DFT results

SrZrN2 (R-3m)
functional: MACE-MPA-0 (machine-learned potential)
lowest zone-center optical phonon frequency (negative if imaginary): 83.44 1/cm

ReTiBa₂O₆ (No. 225)
functional: MACE-MPA-0 (machine-learned potential)
lowest zone-center optical phonon frequency (negative if imaginary): 115.8 1/cm

AlNiAg (No. 160)
functional: EAM (force field)
remark: doubtful: it relaxed to a cell whose proportions differ from the given one's by over 8%
lowest zone-center optical phonon frequency (negative if imaginary): 79.68 1/cm

InGaAl2N4 (P3m1), +3% uniaxial strain along [0001]
functional: PBE
lowest zone-center optical phonon frequency (negative if imaginary): 83.71 1/cm